Simulation summary

r2SCAN run on Au₃Ga (Cmcm, No. 63) finished: Re εr at 633 nm wavelength = -17, ε2 at 633 nm = 19
r2SCAN+rVV10 run on In3Te (P63/mmc) finished: mean atomic volume = 28.7 A^3/atom